{"formula": "Pd2AuAl2", "sg": "P4/mbm", "xc": "r²SCAN", "real part ε_1 of the complex permittivity for 633 nm light": 5.1, "imaginary permittivity ε″ at 633 nm": 15}
{"formula": "Sr2GdOsO6", "sg": "P2_1/c", "xc": "r²SCAN", "theoretical E_g^dir [eV]": 0.95, "theoretical E_g^SOC [eV]": 0.86}
{"formula": "Mg3NiAu4", "sg": "P4/mmm", "xc": "r²SCAN", "unscreened plasma energy of the conduction electrons [eV]": 6.56, "−ε_1/ε_2 at 633 nm": 0.92, "α_s (opaque sample) [%]": 22, "light transmittance τ_v of a 10 nm layer [%]": 20, "hyperbolic window width [eV]": 0.00, "average interband contribution to Im(ε) in the 800–2500 nm range": 46}
{"formula": "CaAgSb", "sg": "P-62m", "xc": "r²SCAN", "interband ε_2 at 0.5 eV": 0.69, "interband ε_2 at 0.75 eV": 1.2, "interband ε_2 at 1 eV": 1.9, "interband ε_2 at 1.25 eV": 2.3, "interband ε_2 at 1.5 eV": 6.6, "interband ε_2 at 2 eV": 11}
{"formula": "CaGa2Si2", "sg": "P-3m1", "xc": "r²SCAN", "closest Ga–Si contact distance [angstrom]": 2.46, "closest Ca–Si contact distance [angstrom]": 3.05}
{"formula": "Fr3ZnF6", "sg": "Fm-3m", "xc": "r²SCAN", "color coordinate L*": 25, "a* value": -13, "b*": 0.00, "metric chroma C*_ab": 13}
{"formula": "AgNiRuF6", "sg": "P-31c", "xc": "HSE", "magnitude of the largest Ni magnetic moment within atomic spheres [μ_B]": 1.76, "magnitude of the largest Ru magnetic moment within atomic spheres [μ_B]": 0.67}
{"formula": "Rb3Mg2SnCl9", "sg": "P-3m1", "xc": "r2SCAN+rVV10", "cell volume per atom [A^3/atom]": 27.3}
{"formula": "NaPbMnO4", "sg": "Imma", "xc": "r2SCAN+U", "magnetic moment per atom [Bohr magnetons per atom]": 0.00}
{"formula": "CaYCuZn", "sg": "F-43m", "xc": "r²SCAN", "orbital-resolved DOS at E_F for Ca 3d (eV⁻¹ per Ca atom)": 0.43, "orbital-resolved DOS at E_F for Y 4d (eV⁻¹ per Y atom)": 1.15, "orbital-resolved DOS at E_F for Cu 3d (eV⁻¹ per Cu atom)": 0.10, "orbital-resolved DOS at E_F for Zn 3d (eV⁻¹ per Zn atom)": 0.009}
{"formula": "LiSr2TcO6", "sg": "P2_1/c", "xc": "HSE", "theoretical E_g^dir [eV]": 2.31, "theoretical E_g^SOC [eV]": 2.31}
{"formula": "YZr2Cu", "sg": "P4mm", "xc": "r²SCAN", "hyperbolic window width [eV]": 0.00, "average interband contribution to Im(ε) in the 800–2500 nm range": 49}
{"formula": "Mn4Co3Rh", "sg": "I4/mmm", "xc": "r²SCAN", "modulus of rigidity [GPa]": 102, "tensile modulus [GPa]": 261, "Poisson ratio": 0.28, "crystal density [g/cm3]": 8.56, "bulk modulus B [GPa]": 195, "Ranganathan–Ostoja-Starzewski anisotropy index": 0.39}
{"formula": "FePd6Au5", "sg": "Cmmm", "xc": "r²SCAN", "site-resolved magnetic moment (Fe) [μ_B]": 3.63}
{"formula": "Sr3InO", "sg": "C2/m", "xc": "r2SCAN+rVV10", "saturation magnetization [T]": 0.038, "spin polarization at the Fermi level [%]": 8}
{"formula": "Co5Ir3", "sg": "C2/c", "xc": "r²SCAN", "remark": "metallic, and in good metals electrons carry most of the heat", "Pugh's ductility index (B/G)": 2.23, "longitudinal elastic wave velocity (v_l) [km s⁻¹]": 5.28, "transverse sound velocity [km s⁻¹]": 2.79, "average elastic wave velocity v_m [km s⁻¹]": 3.12, "Θ_D [K]": 403, "minimum lattice thermal conductivity κ_min [W/(m·K)]": 1.1}